Computed values

[PBEsol] SrCa2TeO6 in R-3, F substituting for O, 1 in 18: total magnetic moment per cell = 1 μB, maximum spin magnetic moment on a single atom = 0.145 μB